With LAK on r²SCAN geometries, we obtain for an O atom (bonded to 2 In and 1 Ga; 3.51 Å from the defect) at interstitial H (charge -1; as a hydroxyl; nearest metals Ga at 2.5 Å, In at 2.6 Å, In at 2.7 Å, In at 3.0 Å and In at 3.2 Å) in amorphous In-Ga-Zn oxide (In:Ga:Zn = 2:3:1) (remark: such values missed their lab check; a learned potential made the glass; it may ionize in a larger cell; metals trap two of the electrons, and in HSE06 such forms are almost never as stable as charge +1) a ¹⁷O quadrupole coupling C_Q (eQV_zz/h) of 4.95 MHz.